Calculated properties

ZnNi<sub>3</sub> (Pm-3m, cubic), Cu-for-Zn substitution, 25% Cu; AM05; average DOS within approximately ±0.4 eV of the Fermi level 1.283 states/eV per atom; spin polarization ratio near the Fermi energy -37.52 %; total spin moment m<sub>s</sub> of the cell 5.043 Bohr magnetons; largest on-site spin moment 0.440 Bohr magnetons
Ti<sub>2</sub>ZrN<sub>3</sub> (C2/c, monoclinic); LDA; heat of formation -2.4 eV/atom